{"formula": "WNbC2", "sg": "Pmm2", "xc": "DFT (r2SCAN)", "lattice constant a [Å]": 2.852, "lattice constant b [Å]": 2.977, "lattice constant c [Å]": 5.170, "density [g/cm³]": 11.38, "mean distance to the nearest neighbour [Å]": 2.209}
{"formula": "tetragonal Fe2GeMn4Si", "sg": "P-4m2", "case": "4 GPa", "xc": "DFT (r2SCAN)", "remark": "doubtful", "lattice constant a [Å]": 4.015, "lattice constant c [Å]": 5.695, "density [g/cm³]": 7.815, "mean distance to the nearest neighbour [Å]": 2.453, "shortest distance from Fe to its first shell of neighbours [Å]": 2.447, "longest distance from Fe to its first shell of neighbours [Å]": 2.901}